Relaxed structures from a DFT study of Na on Zn's site at the Te core of the 30° Shockley partial in ZnTe (F-43m)

They can include metastable forms and reference structures, such as a clean host or a free molecule. Learned potentials proposed many of the starting structures, and made any amorphous part.

The defect in the dipole's cell (NaTe288Zn287, charge -1), relaxed in r2SCAN:
576
Lattice="23.1802 -21.2111 1.0321 21.8721 21.2111 -1.1864 0 0 17.2967" pbc="T T T"
Zn 14.383 10.992 -0.455
Zn 29.39 11.078 -0.524
Te 29.392 13.698 -0.485
Te 16.925 6.581 -0.387
Zn 26.924 7.533 -0.408
Te 19.411 10.125 -0.383
Te 26.909 10.165 -0.429
Zn 21.902 11.016 -0.377
Te 14.414 13.668 -0.449
Te 21.921 13.666 -0.354
Zn 16.926 14.532 -0.37
Zn 24.419 14.567 -0.382
Zn 24.519 3.981 -0.257
Te 24.455 6.621 -0.346
Zn 19.407 7.465 -0.35
Te 24.458 17.209 -0.31
Zn 19.502 18.088 -0.268
Te 22.061 3.078 -0.23
Zn 22.229 0.437 -0.053
Zn 29.674 0.511 -0.06
Te 19.773 -0.456 -0.025
Te 27.249 -0.452 -0.042
Te 24.948 -3.976 0.133
Zn 19.902 -3.093 0.126
Zn 14.71 0.426 0.05
Te 17.438 -3.992 0.192
Zn 27.436 -3.104 0.158
Te 32.582 -3.906 0.281
Te 15.02 -7.525 0.36
Zn 32.565 -6.605 0.372
Zn 12.49 -3.061 0.437
Zn 10.022 -6.632 0.6
Zn 35.122 -3.139 0.647
Te 10.013 -4.027 0.686
Te 40.162 -4.017 0.739
Zn 5.092 -3.091 0.821
Te 42.811 -0.464 0.896
Te 5.167 -0.445 0.946
Te 35.359 -0.447 0.94
Zn 10.198 0.342 1.018
Zn 2.722 0.458 1.028
Zn 40.355 0.45 0.953
Te 40.542 3.093 1.174
Te 10.26 2.953 1.309
Zn 5.479 3.972 1.266
Zn 35.689 4.105 1.329
Te 35.677 6.712 1.405
Zn 33.17 0.738 1.544
Zn 8.107 7.464 1.459
Te 33.181 3.296 1.599
Te 13.125 6.671 1.627
Zn 30.652 7.594 1.612
Te 30.652 10.208 1.622
Te 28.194 6.654 1.749
Zn 15.609 7.464 1.743
Te 15.659 10.139 1.716
Zn 25.648 11.041 1.741
Zn 28.152 14.582 1.695
Zn 28.228 4.026 1.827
Te 20.697 6.601 1.821
Zn 23.176 7.494 1.813
Te 23.162 10.14 1.784
Zn 18.152 11.007 1.775
Te 18.177 13.666 1.794
Te 25.657 13.678 1.769
Zn 20.68 14.548 1.814
Te 18.29 3.065 1.893
Te 25.791 3.088 1.914
Zn 20.755 3.947 1.912
Te 20.727 17.199 1.886
Zn 23.236 18.104 1.867
Na 12.976 3.715 1.992
Te 23.513 -0.453 2.123
Te 30.974 -0.434 2.129
Zn 18.472 0.422 2.119
Zn 25.968 0.451 2.097
Te 16.036 -0.475 2.215
Te 26.115 -18.105 2.268
Zn 21.176 -17.212 2.303
Te 21.181 -3.98 2.295
Te 28.738 -3.967 2.346
Zn 23.659 -3.097 2.277
Te 21.25 -14.569 2.384
Te 28.746 -14.577 2.384
Zn 23.76 -13.682 2.362
Te 23.779 -11.031 2.393
Zn 26.286 -10.158 2.409
Zn 18.789 -10.14 2.434
Te 18.76 -7.509 2.422
Te 26.275 -7.499 2.383
Zn 21.244 -6.62 2.37
Zn 28.779 -6.637 2.434
Zn 16.163 -3.094 2.35
Zn 31.243 -3.114 2.393
Zn 16.311 -13.646 2.475
Te 31.298 -11.061 2.494
Te 16.294 -11.025 2.515
Zn 13.774 -6.653 2.54
Te 13.731 -4.057 2.539
Zn 33.808 -10.188 2.603
Te 33.819 -7.497 2.557
Zn 11.282 -10.14 2.682
Te 11.276 -7.53 2.732
Zn 36.342 -6.673 2.741
Te 36.392 -3.995 2.812
Zn 8.806 -3.108 2.89
Zn 38.929 -3.132 2.906
Te 6.299 -4.006 2.96
Te 8.87 -0.503 3.122
Te 39.087 -0.467 3.1
Zn 6.456 0.427 3.118
Zn 44.062 0.449 3.074
Zn 36.661 0.508 3.126
Te 1.465 -0.453 3.175
Te 6.669 3.077 3.447
Zn 39.349 4.016 3.351
Te 36.843 3.128 3.464
Zn 9.248 3.854 3.536
Te 9.351 6.557 3.624
Zn 34.427 7.587 3.59
Zn 31.885 4.138 3.78
Te 31.924 6.739 3.758
Zn 11.88 7.462 3.761
Te 11.865 10.151 3.765
Zn 29.389 11.074 3.8
Te 29.392 13.691 3.84
Te 16.926 6.572 3.922
Zn 26.924 7.53 3.915
Te 19.41 10.123 3.94
Te 26.907 10.162 3.895
Zn 14.382 10.986 3.865
Zn 21.901 11.013 3.948
Te 14.412 13.664 3.879
Zn 24.417 14.563 3.942
Te 29.493 3.128 3.995
Te 24.454 6.62 3.977
Zn 19.405 7.463 3.972
Te 21.919 13.663 3.97
Zn 16.925 14.53 3.956
Te 24.453 17.204 4.013
Te 22.061 3.079 4.093
Zn 17.075 3.905 4.104
Zn 24.519 3.979 4.064
Zn 19.501 18.087 4.059
Te 12.407 -0.605 4.186
Te 14.706 2.89 4.179
Te 19.786 -0.461 4.29
Te 27.247 -0.45 4.281
Zn 22.238 0.439 4.27
Zn 29.672 0.511 4.263
Zn 24.904 -17.217 4.444
Te 22.385 -18.113 4.456
Te 24.992 -14.565 4.52
Te 22.507 -7.502 4.535
Zn 25.001 -6.627 4.534
Te 17.444 -3.999 4.517
Te 24.945 -3.975 4.454
Zn 19.906 -3.098 4.452
Zn 27.433 -3.102 4.481
Zn 14.794 0.301 4.482
Te 17.521 -14.562 4.623
Zn 20.023 -13.673 4.555
Zn 27.518 -13.7 4.551
Te 20.029 -11.033 4.59
Te 27.539 -11.035 4.576
Zn 22.527 -10.149 4.555
Te 30.058 -7.499 4.611
Zn 17.499 -6.624 4.588
Te 32.581 -3.91 4.605
Zn 15.045 -10.152 4.695
Zn 30.059 -10.182 4.651
Te 15.023 -7.538 4.697
Zn 32.563 -6.609 4.696
Zn 12.499 -3.101 4.739
Te 12.54 -11.011 4.827
Zn 10.026 -6.652 4.92
Te 10.026 -4.054 5.003
Zn 35.12 -3.141 4.972
Te 40.161 -4.019 5.065
Zn 5.087 -3.1 5.143
Te 42.809 -0.465 5.227
Te 5.158 -0.458 5.253
Te 35.358 -0.449 5.264
Zn 40.353 0.449 5.28
Zn 2.722 0.455 5.348
Zn 10.3 0.297 5.413
Te 40.539 3.092 5.498
Zn 5.482 3.964 5.618
Te 10.623 2.986 5.704
Zn 35.687 4.104 5.653
Te 35.676 6.711 5.729
Zn 8.126 7.425 5.79
Zn 33.169 0.737 5.867
Te 33.18 3.295 5.922
Zn 30.653 7.594 5.937
Te 30.652 10.208 5.948
Te 13.129 6.51 5.964
Te 15.638 10.093 6.036
Zn 28.152 14.586 6.018
Zn 13.208 3.791 6.085
Te 20.708 6.605 6.144
Te 28.194 6.656 6.073
Zn 15.626 7.409 6.064
Zn 23.184 7.499 6.136
Te 23.166 10.143 6.108
Zn 18.137 10.981 6.096
Zn 25.652 11.043 6.065
Te 18.169 13.646 6.117
Te 25.659 13.678 6.092
Zn 20.673 14.539 6.138
Te 25.792 3.09 6.238
Zn 28.229 4.027 6.151
Te 20.727 17.191 6.211
Zn 23.237 18.1 6.191
Te 18.377 3.055 6.278
Zn 20.825 3.957 6.268
Te 23.517 -0.452 6.449
Zn 25.971 0.453 6.423
Te 30.973 -0.435 6.452
Zn 18.544 0.412 6.456
Te 26.119 -18.108 6.605
Zn 21.174 -17.212 6.628
Te 21.185 -3.981 6.622
Zn 23.662 -3.096 6.602
Te 16.128 -0.536 6.593
Te 21.247 -14.569 6.707
Te 28.752 -14.584 6.716
Zn 23.756 -13.681 6.685
Te 23.776 -11.03 6.715
Zn 26.282 -10.156 6.728
Te 18.759 -7.509 6.749
Te 26.273 -7.497 6.704
Zn 21.244 -6.621 6.696
Te 28.737 -3.966 6.666
Zn 16.193 -3.153 6.705
Zn 31.242 -3.115 6.716
Zn 16.31 -13.648 6.802
Te 31.301 -11.088 6.825
Te 16.295 -11.027 6.846
Zn 18.788 -10.14 6.759
Zn 28.776 -6.636 6.752
Zn 33.798 -10.182 6.936
Te 33.816 -7.496 6.886
Zn 13.769 -6.658 6.87
Te 13.738 -4.058 6.867
Zn 11.282 -10.137 7.011
Te 11.272 -7.527 7.066
Zn 36.34 -6.676 7.066
Te 36.39 -3.998 7.137
Zn 8.792 -3.055 7.148
Zn 38.926 -3.134 7.231
Te 6.302 -4.005 7.279
Te 39.083 -0.469 7.425
Zn 6.509 0.395 7.38
Zn 44.069 0.448 7.401
Te 1.473 -0.456 7.501
Te 8.908 -0.495 7.462
Zn 36.658 0.507 7.45
Te 6.769 3.058 7.745
Zn 39.345 4.014 7.674
Te 36.84 3.127 7.788
Zn 9.385 3.774 7.894
Zn 34.429 7.587 7.915
Te 9.365 6.503 7.969
Zn 31.887 4.139 8.104
Te 31.926 6.74 8.083
Zn 11.874 7.407 8.1
Te 11.874 10.105 8.071
Zn 29.393 11.082 8.125
Zn 26.929 7.536 8.241
Te 26.912 10.168 8.22
Zn 14.382 10.973 8.186
Te 14.41 13.651 8.2
Te 29.397 13.701 8.164
Te 14.514 2.995 8.33
Te 29.495 3.13 8.319
Te 16.929 6.576 8.253
Te 24.46 6.624 8.303
Zn 19.419 7.462 8.295
Te 19.409 10.121 8.264
Zn 21.902 11.015 8.271
Te 21.922 13.665 8.294
Zn 16.922 14.523 8.278
Zn 24.421 14.568 8.264
Te 24.465 17.21 8.337
Te 22.092 3.075 8.442
Zn 16.984 3.91 8.363
Zn 24.544 3.985 8.401
Zn 19.499 18.083 8.381
Te 12.362 -0.564 8.502
Te 19.808 -0.466 8.642
Te 27.25 -0.449 8.605
Zn 22.26 0.434 8.607
Zn 29.675 0.513 8.587
Zn 14.758 0.33 8.695
Te 22.382 -18.114 8.781
Zn 24.899 -17.215 8.768
Te 24.989 -14.562 8.842
Te 24.948 -3.974 8.778
Zn 19.923 -3.104 8.785
Zn 27.436 -3.101 8.803
Te 17.52 -14.565 8.948
Zn 20.021 -13.674 8.878
Zn 27.511 -13.689 8.866
Te 20.03 -11.035 8.914
Te 27.533 -11.026 8.896
Zn 22.527 -10.148 8.877
Te 22.509 -7.503 8.859
Te 30.056 -7.493 8.929
Zn 17.507 -6.639 8.926
Zn 25.002 -6.626 8.856
Te 17.461 -4.014 8.871
Te 32.579 -3.908 8.93
Zn 30.052 -10.173 8.96
Zn 15.045 -10.148 9.024
Te 15.023 -7.531 9.029
Zn 32.561 -6.605 9.023
Zn 12.493 -3.083 9.034
Te 12.542 -11.011 9.153
Zn 10.024 -6.612 9.248
Te 10.007 -4.009 9.309
Zn 35.119 -3.141 9.296
Te 40.159 -4.025 9.388
Zn 5.1 -3.082 9.458
Te 42.807 -0.469 9.547
Te 5.198 -0.436 9.562
Te 35.358 -0.449 9.59
Zn 40.352 0.447 9.602
Zn 2.748 0.457 9.664
Te 40.534 3.09 9.821
Zn 5.522 3.973 9.885
Zn 35.689 4.104 9.978
Te 35.677 6.711 10.055
Zn 8.112 7.461 10.086
Zn 33.172 0.739 10.193
Te 10.688 2.973 10.156
Te 33.181 3.296 10.248
Te 13.147 6.569 10.307
Zn 30.657 7.599 10.261
Te 30.655 10.214 10.272
Zn 28.159 14.595 10.339
Zn 13.178 3.889 10.395
Te 28.199 6.659 10.398
Zn 15.651 7.437 10.401
Te 15.646 10.111 10.364
Te 23.165 10.144 10.432
Zn 18.146 10.99 10.422
Zn 25.653 11.048 10.389
Te 18.172 13.652 10.441
Te 25.664 13.686 10.416
Zn 28.241 4.03 10.479
Te 20.702 6.605 10.471
Zn 23.184 7.498 10.461
Zn 20.677 14.542 10.461
Te 20.729 17.194 10.533
Zn 23.239 18.104 10.51
Zn 11.176 0.301 10.607
Te 18.304 3.063 10.555
Te 25.807 3.089 10.57
Zn 20.775 3.955 10.57
Te 23.529 -0.456 10.784
Te 30.973 -0.431 10.777
Zn 18.515 0.422 10.776
Zn 25.982 0.452 10.752
Te 26.149 -18.103 10.909
Zn 21.164 -17.211 10.947
Zn 23.672 -3.1 10.931
Te 16.069 -0.48 10.868
Te 21.245 -14.568 11.03
Te 28.751 -14.573 11.024
Zn 23.753 -13.676 11.005
Te 23.774 -11.027 11.038
Zn 26.278 -10.15 11.049
Te 26.272 -7.493 11.027
Zn 21.252 -6.626 11.023
Te 21.197 -3.986 10.953
Te 28.737 -3.962 10.99
Zn 16.182 -3.11 11.019
Zn 31.241 -3.109 11.039
Zn 16.311 -13.649 11.127
Te 31.298 -11.066 11.132
Zn 18.793 -10.149 11.087
Te 18.769 -7.518 11.08
Zn 28.775 -6.632 11.073
Te 16.297 -11.028 11.171
Zn 33.81 -10.202 11.246
Te 33.82 -7.509 11.202
Zn 13.767 -6.637 11.197
Te 13.726 -4.025 11.175
Zn 11.284 -10.129 11.333
Te 11.273 -7.515 11.383
Zn 36.341 -6.68 11.387
Te 36.391 -4.001 11.46
Zn 8.816 -3.079 11.512
Te 6.311 -3.987 11.602
Zn 38.927 -3.136 11.554
Te 8.866 -0.456 11.746
Te 39.085 -0.47 11.749
Zn 44.069 0.448 11.716
Zn 6.444 0.493 11.723
Te 1.476 -0.452 11.81
Zn 36.661 0.507 11.774
Zn 39.348 4.013 12
Te 6.759 3.122 12.059
Te 36.843 3.126 12.113
Zn 9.365 3.929 12.219
Zn 34.43 7.591 12.239
Te 9.346 6.604 12.276
Zn 31.891 4.141 12.431
Te 31.927 6.742 12.407
Te 11.876 10.126 12.399
Zn 29.394 11.085 12.448
Zn 11.878 7.433 12.454
Te 26.912 10.169 12.543
Zn 14.386 10.983 12.519
Te 14.413 13.659 12.525
Te 29.397 13.706 12.487
Te 14.51 3.048 12.594
Te 29.499 3.131 12.648
Te 16.93 6.59 12.588
Te 24.458 6.624 12.626
Zn 19.421 7.469 12.627
Zn 26.928 7.536 12.564
Te 19.41 10.126 12.59
Zn 21.904 11.017 12.596
Te 21.922 13.667 12.618
Zn 16.926 14.527 12.604
Zn 24.421 14.57 12.588
Te 22.072 3.077 12.741
Zn 16.997 3.929 12.694
Zn 24.529 3.983 12.714
Te 24.462 17.213 12.659
Zn 19.503 18.086 12.705
Te 12.369 -0.488 12.941
Te 27.254 -0.45 12.935
Zn 22.243 0.436 12.924
Zn 29.678 0.514 12.915
Te 19.788 -0.462 12.953
Zn 14.808 0.428 13.02
Te 22.38 -18.114 13.093
Zn 24.894 -17.211 13.06
Te 24.952 -3.976 13.108
Zn 19.917 -3.1 13.102
Zn 27.439 -3.102 13.131
Te 24.988 -14.56 13.158
Zn 20.024 -13.676 13.205
Zn 27.508 -13.683 13.179
Te 20.034 -11.037 13.243
Te 27.533 -11.021 13.213
Zn 22.531 -10.15 13.206
Te 22.513 -7.504 13.188
Te 30.055 -7.485 13.248
Zn 17.505 -6.629 13.24
Zn 25.006 -6.628 13.185
Te 17.453 -4.001 13.174
Te 32.581 -3.905 13.249
Te 17.522 -14.565 13.273
Zn 30.049 -10.163 13.278
Zn 15.045 -10.142 13.344
Te 15.023 -7.524 13.346
Zn 32.563 -6.602 13.334
Zn 12.475 -3.09 13.338
Te 12.543 -11.006 13.475
Zn 10.029 -6.629 13.571
Zn 35.121 -3.14 13.618
Te 10.01 -4.015 13.651
Te 40.163 -4.022 13.712
Zn 5.095 -3.082 13.779
Te 42.814 -0.466 13.87
Te 5.18 -0.433 13.881
Te 35.359 -0.448 13.912
Zn 40.357 0.448 13.925
Zn 10.118 0.399 14.03
Zn 2.728 0.458 13.982
Te 40.542 3.091 14.145
Zn 5.445 3.997 14.182
Zn 35.691 4.105 14.303
Te 10.563 3.032 14.407
Te 35.679 6.712 14.377
Zn 8.094 7.497 14.425
Zn 33.172 0.739 14.517
Te 33.184 3.296 14.574
Te 13.116 6.525 14.637
Zn 30.654 7.599 14.585
Te 30.654 10.214 14.595
Zn 13.177 3.8 14.736
Te 28.196 6.658 14.722
Zn 15.618 7.416 14.74
Te 15.637 10.099 14.691
Zn 18.137 10.984 14.75
Zn 25.652 11.045 14.713
Te 25.658 13.682 14.74
Zn 28.152 14.587 14.667
Zn 28.23 4.029 14.801
Te 20.705 6.606 14.796
Zn 23.183 7.498 14.786
Te 23.166 10.143 14.756
Te 18.17 13.649 14.766
Zn 20.675 14.541 14.786
Zn 23.239 18.104 14.837
Te 18.323 3.064 14.862
Te 25.792 3.09 14.889
Zn 20.784 3.955 14.883
Te 20.729 17.195 14.858
Te 23.516 -0.453 15.102
Te 30.977 -0.434 15.103
Zn 18.488 0.42 15.091
Zn 25.971 0.453 15.074
Te 26.102 -18.102 15.217
Te 16.047 -0.48 15.186
Zn 21.177 -17.213 15.271
Te 28.739 -14.557 15.343
Zn 23.759 -13.681 15.33
Zn 21.249 -6.621 15.346
Te 21.188 -3.981 15.274
Te 28.74 -3.965 15.317
Zn 16.166 -3.107 15.319
Zn 23.665 -3.097 15.253
Te 21.251 -14.57 15.356
Zn 16.313 -13.647 15.449
Te 23.78 -11.031 15.365
Zn 26.286 -10.156 15.379
Zn 18.792 -10.141 15.41
Te 18.764 -7.509 15.399
Te 26.276 -7.498 15.355
Zn 28.779 -6.635 15.401
Zn 31.245 -3.114 15.365
Te 16.298 -11.026 15.49
Te 31.291 -11.037 15.455
Te 33.818 -7.482 15.521
Zn 13.767 -6.615 15.508
Te 13.709 -4.009 15.497
Zn 33.801 -10.164 15.562
Zn 11.284 -10.128 15.657
Te 11.276 -7.514 15.709
Zn 36.343 -6.669 15.711
Te 36.392 -3.992 15.783
Te 6.293 -3.998 15.927
Zn 8.797 -3.107 15.853
Zn 38.929 -3.131 15.877
Zn 44.073 0.448 16.043
Te 1.48 -0.451 16.141
Te 8.803 -0.492 16.097
Te 39.086 -0.466 16.071
Zn 6.393 0.456 16.076
Zn 36.661 0.508 16.097
Te 6.627 3.102 16.343
Zn 39.352 4.014 16.323
Te 36.845 3.128 16.437
Zn 9.169 3.927 16.474
Te 9.332 6.607 16.583
Zn 34.429 7.587 16.561
Te 31.925 6.74 16.73
Te 11.864 10.165 16.702
Zn 31.886 4.139 16.754
Zn 11.869 7.48 16.769
Te 14.521 3.02 16.883
Te 29.494 3.129 16.969
Zn 16.954 3.904 16.974
Te 12.347 -0.576 17.139
Te 22.385 -18.114 17.424
Zn 24.903 -17.214 17.404
Te 24.991 -14.563 17.489
Zn 20.026 -13.675 17.528
Zn 27.513 -13.692 17.517
Te 27.538 -11.028 17.546
Zn 22.531 -10.15 17.529
Te 22.511 -7.504 17.51
Zn 25.005 -6.629 17.509
Te 17.523 -14.564 17.596
Te 20.033 -11.035 17.564
Zn 30.054 -10.165 17.618
Te 30.058 -7.487 17.581
Zn 17.498 -6.618 17.562
Zn 15.044 -10.142 17.661
Te 12.543 -11.01 17.796
